DFT results

## VZnInF6 (11-20) surface in P312, 10.7 Å film
PBEsol results
E_surf: 0.37 J/m2